Within r2SCAN with HSE06 band edges, Sn on Bi's site in BiVO4 (Pbcn) (in the growth that favours it most) is found to have an E_f(q = +1, E_F = E_VBM) of -0.88 eV and an E_f(q = 0, E_F = E_VBM) of 1.79 eV. Within r2SCAN with HSE06 band edges, bismuth-site tin (Sn_Bi) in monoclinic Bi2Te2O5(TeO3)2 (Wyckoff position 4e (0.14, 0.12, 0.08), at the chemical potential limit most favorable to the defect) is found to have an E_f(q = +1, E_F = E_VBM) of -0.62 eV. Within r2SCAN with HSE06 band edges, V on Rh's site in ZnRh2O4 (Fd-3m) (in the growth that favours it most) is found to have an E_f(q = +2, E_F = E_VBM) of -1.03 eV and an E_f(q = +1, E_F = E_VBM) of -0.63 eV. Within r2SCAN with HSE06 band edges, tungsten-site yttrium (Y_W) in WO3 (P21/c, No. 14) (at the chemical potential limit most favorable to the defect) is found to have an E_f(q = +2, E_F = E_VBM) of 3.34 eV, an E_f(q = +1, E_F = E_VBM) of 4.26 eV, an E_f(q = 0, E_F = E_VBM) of 5.12 eV and an E_f(q = -3, E_F = E_VBM) of 9.58 eV. Nitrogen-site oxygen (O_N) in Sr3GaN3 (P63/m, No. 176) (at the chemical potential limit most favorable to the defect) was studied in r2SCAN with HSE06 band edges (remark: further charges may be stable), where its E_f(q = +1, E_F = E_VBM) equals -0.61 eV. Sc on Hf's site in HfO2 (P42/nmc) (in the growth that favours it most) was studied in r2SCAN with HSE06 band edges, where its E_f(q = +1, E_F = E_VBM) equals 0.05 eV, its E_f(q = 0, E_F = E_VBM) equals 1.93 eV and its E_f(q = -1, E_F = E_VBM) equals 2.73 eV. Within r2SCAN+rVV10 with HSE06 band edges, a cadmium self-interstitial (Cd_i) in ordered Mg0.2Cd0.8S (R3m, No. 160) (at the chemical potential limit most favorable to the defect) (remark: further charges may be stable) is found to have an E_f(q = +2, E_F = E_VBM) of -1.77 eV, an E_f(q = +1, E_F = E_VBM) of 0.47 eV and an E_f(q = 0, E_F = E_VBM) of 2.81 eV. Strontium-site vanadium in ordered Ba0.25Sr0.75F2 (Pm-3m, No. 221) (at the chemical potential limit most favorable to the defect) was studied in r2SCAN with HSE06 band edges, where its E_f(q = -3, E_F = E_VBM) equals 26.12 eV. A scandium self-interstitial (Sc_i) in Sc2(CN2)3 (R-3c, No. 167) (at the chemical potentials of the host's decomposition phases) was studied in r2SCAN with HSE06 band edges (remark: further charges may be stable), where its E_f(q = +1, E_F = E_VBM) equals 0.07 eV. Oxygen-site sulfur (S_O) in tetragonal BaTiO3 (P4mm, No. 99) (1b site (0.5, 0.5, 0.04), under growth conditions most favorable to the defect) was studied in r2SCAN with HSE06 band edges (remark: By its imaginary polar vibration the perfect crystal would distort at 0 K, and these numbers are for the undistorted form), where its E_f(q = +3, E_F = E_VBM) equals -1.12 eV, its E_f(q = +2, E_F = E_VBM) equals -0.42 eV and its E_f(q = +1, E_F = E_VBM) equals 1.28 eV. Within r2SCAN with HSE06 band edges, Pr on Cd's site in MgCdO2 (Cm) (site 2a at 0.51 0 0.51, in the growth that favours it most) (remark: further charges may be stable) is found to have an E_f(q = 0, E_F = E_VBM) of 0.72 eV. Within r2SCAN+rVV10 with HSE06 band edges, oxygen-site chlorine (Cl_O) in Ba2OTe (P4/nmm, No. 129) (at the chemical potential limit most favorable to the defect) (remark: further charges may be stable) is found to have an E_f(q = +1, E_F = E_VBM) of -1.77 eV and an E_f(q = 0, E_F = E_VBM) of 0.81 eV. Bismuth-site lead (Pb_Bi) in rhombohedral BiAlO3 (R3c, No. 161) (at the chemical potential limit most favorable to the defect) was studied in r2SCAN with HSE06 band edges (remark: further charges may be stable), where its E_f(q = +1, E_F = E_VBM) equals -0.18 eV. Al on Ge's site in Zr3GeO8 (I-42m) (in the growth that favours it most) was studied in r2SCAN with HSE06 band edges, where its E_f(q = +1, E_F = E_VBM) equals 1.15 eV and its E_f(q = -1, E_F = E_VBM) equals 3.08 eV. In on Pr's site in PrInO3 (Pnma) (in the growth that favours it most) was studied in r2SCAN with HSE06 band edges (remark: further charges may be stable), where its E_f(q = +1, E_F = E_VBM) equals 0.44 eV and its E_f(q = 0, E_F = E_VBM) equals 0.86 eV. Within r2SCAN with HSE06 band edges, sulfur-site fluorine (F_S) in La5O2NS4 (C2/m, No. 12) (4i, frac. coords. 0.34 0 0.76, growth conditions minimizing the defect's E_form) (remark: further charges may be stable) is found to have an E_f(q = +1, E_F = E_VBM) of -1.50 eV and an E_f(q = 0, E_F = E_VBM) of 0.73 eV. Titanium-site niobium (Nb_Ti) in dolomite-type BaTi(BO3)2 (at the chemical potential limit most favorable to the defect) was studied in r2SCAN with HSE06 band edges (remark: further charges may be stable; The perfect crystal gains by a distortion that a defect or a carrier set off in another calculation, so it is probably unstable at 0 K, and these numbers are for the undistorted form), where its E_f(q = +1, E_F = E_VBM) equals -3.23 eV and its E_f(q = 0, E_F = E_VBM) equals 0.16 eV. Within r2SCAN with HSE06 band edges, a zinc self-interstitial (Zn_i) in ordered Mg0.75Zn0.25O (Cmmm, No. 65) (at the chemical potential limit most favorable to the defect) (remark: further charges may be stable) is found to have an E_f(q = +2, E_F = E_VBM) of -1.00 eV. Gd on Ag's site in BaAg2S2 (P-3m1) (in the growth that favours it most) was studied in r2SCAN with HSE06 band edges (remark: further charges may be stable), where its E_f(q = +2, E_F = E_VBM) equals 0.12 eV and its E_f(q = +1, E_F = E_VBM) equals 2.03 eV. Within r2SCAN with HSE06 band edges, V on Al's site in Al7BN8 (Cm) (site 4b at 0.34 0.24 0.17, in the growth that favours it most) is found to have an E_f(q = +1, E_F = E_VBM) of -1.28 eV. Gallium-site manganese (Mn_Ga) in chalcopyrite Ga0.5Al0.5N (at the chemical potential limit most favorable to the defect) was studied in r2SCAN with HSE06 band edges, where its E_f(q = +2, E_F = E_VBM) equals -1.19 eV, its E_f(q = +1, E_F = E_VBM) equals -0.14 eV and its E_f(q = 0, E_F = E_VBM) equals 1.44 eV. W on Nb's site in Sr2DyNbO6 (P21/c) (in the growth that favours it most) was studied in r2SCAN with HSE06 band edges, where its E_f(q = +1, E_F = E_VBM) equals -3.68 eV, its E_f(q = 0, E_F = E_VBM) equals 0.48 eV and its E_f(q = -1, E_F = E_VBM) equals 5.08 eV. Within r2SCAN with HSE06 band edges, oxygen-site carbon (C_O) in Mg3TeO6 (R-3, No. 148) (18f site at (0.03, 0.2, 0.4), most favorable growth conditions for the defect) (remark: further charges may be stable) is found to have an E_f(q = +3, E_F = E_VBM) of 0.05 eV. Antisite nitrogen on the oxygen sublattice (N_O) in Zr3O3N2 (Cm, No. 8) (Wyckoff site 2a, (x, y, z) = (0.55, 0, 0.01), atomic chemical potentials minimizing the defect formation energy) was studied in r2SCAN with HSE06 band edges (remark: further charges may be stable), where its E_f(q = 0, E_F = E_VBM) equals 1.98 eV. Within r2SCAN with HSE06 band edges, antisite germanium on the boron sublattice (Ge_B) in LaGeBO5 (P31, No. 144) (at the chemical potential limit most favorable to the defect) (remark: further charges may be stable) is found to have an E_f(q = +1, E_F = E_VBM) of -2.28 eV. Within r2SCAN with HSE06 band edges, S on N's site in YSc5N6 (C2/m) (site 4i at 0.26 0 0.74, in the growth that favours it most) (remark: further charges may be stable) is found to have an E_f(q = +1, E_F = E_VBM) of 0.40 eV. Antisite strontium on the magnesium sublattice (Sr_Mg) in Sr2MgWO6 (I4/m, No. 87) (at the chemical potential limit most favorable to the defect) was studied in r2SCAN with HSE06 band edges, where its E_f(q = +1, E_F = E_VBM) equals 1.08 eV and its E_f(q = 0, E_F = E_VBM) equals 2.11 eV. Vanadium-site molybdenum (Mo_V) in scheelite-type LuVO4 (at the chemical potential limit most favorable to the defect) was studied in r2SCAN with HSE06 band edges (remark: further charges may be stable), where its E_f(q = +1, E_F = E_VBM) equals -3.22 eV and its E_f(q = 0, E_F = E_VBM) equals 0.01 eV. Indium-site manganese (Mn_In) in AgCdInS3 (Cm, No. 8) (at the chemical potential limit most favorable to the defect) was studied in r2SCAN+rVV10 with HSE06 band edges, where its E_f(q = 0, E_F = E_VBM) equals 0.68 eV and its E_f(q = -1, E_F = E_VBM) equals 1.07 eV. Li on Hg's site in Mg3HgO4 (Cmmm) (in equilibrium with the phases into which the crystal would decompose) was studied in r2SCAN with HSE06 band edges (remark: further charges may be stable; Its formation energy is below zero at every Fermi level, so either the crystal takes up this defect in bulk, or a competing phase that would limit it isn't listed), where its E_f(q = 0, E_F = E_VBM) equals -0.24 eV and its E_f(q = -1, E_F = E_VBM) equals 0.44 eV. Barium-site yttrium (Y_Ba) in BaPd(SO4)2 (C2/m, No. 12) (at the chemical potential limit most favorable to the defect) was studied in r2SCAN with HSE06 band edges (remark: further charges may be stable), where its E_f(q = +1, E_F = E_VBM) equals -0.11 eV. Germanium-site aluminum (Al_Ge) in orthorhombic BaGeO3 (at the chemical potential limit most favorable to the defect) was studied in r2SCAN with HSE06 band edges, where its E_f(q = 0, E_F = E_VBM) equals 2.10 eV and its E_f(q = -1, E_F = E_VBM) equals 3.73 eV.